Simulation summary

According to r2SCAN, InGa3PSb3 (No. 156) (-1% uniaxial strain parallel to [0001]) has an energy relative to the unstrained cell of 1.052 meV/atom and a uniaxial stress, positive in tension of -1.192 GPa.

According to PET-MAD-S 1.6 (machine-learned potential), beryllium selenide (No. 136) (under uniaxial strain of +2% in the [001] direction, other dimensions fixed) has an energy relative to the unstrained cell of 3.533 meV/atom and a uniaxial stress, positive in tension of 3.042 GPa.